First-principles data

alpha-cristobalite SiO2 (101) surface carrying 4.9 × 10¹⁴ single silanols/cm², band of the torsion of OH bonded to Mo (one mode per cell) at the reacting site after the step O-MoCl4* + H2O → O-MoCl3(OH)* + HCl (earlier: MoCl5 binds at O-H and loses Cl as HCl), 1.6 nm² supercell
functional: rev-vdW-DF2
remark: such values missed their lab check in r2SCAN+rVV10; the product may have lower forms; less sure, as it couples to atoms that were held
harmonic wavenumber: 765 cm-1